Task: estimate the r²SCAN+rVV10 result for one Fe adatom on unpassivated Si(100) with buckled Si–Si dimers in a p(2×2) arrangement (unreacted with the surface) (remark: this method missed its lab check; an atom lies within the surface; the intact adatom is only metastable).
Answer: adatom binding energy Eb, free-atom reference (positive = bound) 3.72 eV

Task: estimate the HSE06+D3(BJ)//r²SCAN+rVV10 result for a single Zn adatom on monolayer MoSe2 (unreacted with the surface) (remark: the same calculation in r2SCAN+rVV10 missed its lab check).
Answer: adatom binding energy Eb, free-atom reference (positive = bound) 0.44 eV

Q: What does RPBE give for a single Mg adatom on bare TiC(100) (unreacted with the surface) (remark: the same calculation in r2SCAN+rVV10 missed its lab check)?
A: The adatom binding energy Eb, free-atom reference (positive = bound) is 0.46 eV.

Q: What does RPBE give for a single Re adatom on θ-TaN(0001), with a full layer of NH in the places of the next N (unreacted with the surface) (remark: the same calculation in r2SCAN+rVV10 missed its lab check; rests on an intact structure that is metastable against reacting with the surface; an idealized termination)?
A: The adatom binding energy Eb, free-atom reference (positive = bound) is 2.28 eV.